{"formula": "bare bixbyite In2O3(111)", "case": "surface In atom (bonded to 5 O, and to Br of the adsorbate; 0.9 Å below the adsorbate-free surface's top heavy atom; one of 2 alike) beside reacted HBr (split into Br (on In) and H (on O)), coverage 0.56 per nm²", "xc": "r2SCAN ΔSCF on r2SCAN+rVV10 geometries", "remark": "its lab check passed, but had no case like this; its calibration, in a metal, may not carry over; other products may be lower", "core-level In 3d5/2 binding energy (from the vacuum level of the adsorbate-free surface, calibrated to one measured line) [eV]": 449.61}